* monoclinic ZrO2 [P21/c], Ge on Zr's site next to a vacancy of O, charge +1, spin 1/2, on the O site with 3 Zr at a mean 2.09 Å, about C1 symmetry, nucleus: O with 1 Ge at 1.87 Å and 3 Zr at 2.19 to 2.34 Å, 1.87 Å from the atom with the most spin: PBEsol on HSE06 geometries (remark: this charge is never the stable one) ¹⁷O isotropic hyperfine coupling constant -12.4 MHz, anisotropic ¹⁷O hyperfine coupling constant b (A∥ = a + 2b) -4.12 MHz, ¹⁷O quadrupole coupling constant -3.85 MHz, atomic spin population (Voronoi partitioning) 0.026 electrons
* HfO2 [Pca21], F on O's site next to Si on Hf's site, charge 0, spin 1/2, on the O site with 3 Hf at a mean 2.10 Å, about C1 symmetry, nucleus: O with 1 Si at 1.69 Å and 2 Hf at 2.17 to 2.34 Å, 1.69 Å from the atom with the most spin: r²SCAN on HSE06 geometries (remark: this charge is never the stable one; the electron may be partly the host's own; in a test radical the isotropic part was over 25% off the all-electron value) ¹⁷O isotropic hyperfine coupling constant -81.4 MHz, anisotropic ¹⁷O hyperfine coupling constant b (A∥ = a + 2b) -11.0 MHz
* alpha-Al2O3 [R-3c], Ge on Al's site next to Si on Al's site, charge +1, spin 1/2, about C1 symmetry, nucleus: O with 3 Al at 1.85 to 2.00 Å and 1 Ge at 1.87 Å, 1.87 Å from the atom with the most spin: r²SCAN on HSE06 geometries (remark: this charge is never the stable one; in a test radical the isotropic part was over 25% off the all-electron value) ¹⁷O isotropic hyperfine coupling constant -96.7 MHz, anisotropic ¹⁷O hyperfine coupling constant b (A∥ = a + 2b) -14.3 MHz
* HfZrO₄ [Pc, #7], Sc-on-Hf substitution, polar orthorhombic phase, Hf and Zr in alternate (001) planes, charge +1, spin 1, about C1 symmetry, nucleus: O with 2 Hf at 2.02 to 2.23 Å and 1 Zr at 2.17 Å, 2.56 Å from the atom with the most spin: DD-PBE0 on HSE06 geometries (remark: a lower, rearranged state exists) ¹⁷O isotropic hyperfine coupling constant -7.36 MHz, anisotropic ¹⁷O hyperfine coupling constant b (A∥ = a + 2b) -8.62 MHz, ¹⁷O quadrupole coupling constant 1.96 MHz, atomic spin population (Voronoi partitioning) 0.100 electrons
* quartz (SiO₂) [P3₂21, #154], Pb-on-Si substitution, charge -1, spin 1/2, about C1 symmetry, nucleus: O with 1 Si at 1.58 Å and 1 Pb at 2.13 Å, 2.13 Å from the atom with the most spin: DD-PBE0 on HSE06 geometries ¹⁷O isotropic hyperfine coupling constant -129 MHz, anisotropic ¹⁷O hyperfine coupling constant b (A∥ = a + 2b) -31.0 MHz, atomic spin population (Voronoi partitioning) 0.184 electrons
* cubic Y₂O₃, Mn-on-Y substitution, charge +1, spin 3/2, on the Y site with 6 O at a mean 2.28 Å, about S6 symmetry, nucleus: O with 1 Mn at 2.00 Å and 3 Y at 2.34 to 2.36 Å, 2.0 Å from the atom with the most spin, mean of 6 alike: DD-PBE0 on HSE06 geometries ¹⁷O isotropic hyperfine coupling constant 0.98 MHz, anisotropic ¹⁷O hyperfine coupling constant b (A∥ = a + 2b) 4.44 MHz, ¹⁷O quadrupole coupling constant -4.99 MHz, atomic spin population (Voronoi partitioning) -0.035 electrons
* zincite (ZnO), Mg-on-Zn substitution adjacent to an Ag-on-Zn substitution, charge +1, spin 1, about C1 symmetry, nucleus: O with 1 Mg at 1.93 Å, 2 Zn at 1.98 to 2.00 Å and 1 Ag at 2.09 Å, 2.09 Å from the atom with the most spin: r²SCAN on HSE06 geometries (remark: in a test radical the isotropic part was over 25% off the all-electron value) ¹⁷O isotropic hyperfine coupling constant -12.6 MHz, anisotropic ¹⁷O hyperfine coupling constant b (A∥ = a + 2b) -9.93 MHz
* beta-Ga₂O₃ [C2/m, #12], Zn-on-Ga substitution adjacent to a Ti-on-Ga substitution, charge +1, spin 1/2, on the Ga site with 4 O at a mean 1.84 Å and the Ga site with 6 O at a mean 2.00 Å, about C1 symmetry, nucleus: O with 2 Ga at 1.91 to 2.04 Å and 1 Zn at 1.99 Å, with the most spin: r²SCAN on HSE06 geometries (remark: in a test radical the isotropic part was over 25% off the all-electron value) ¹⁷O isotropic hyperfine coupling constant -96.1 MHz, anisotropic ¹⁷O hyperfine coupling constant b (A∥ = a + 2b) -98.3 MHz